Formula; Space group; Theory; Net moment [μB per atom]
CuCdO₂; P4/mmm, No. 123; r2SCAN+U; 0.0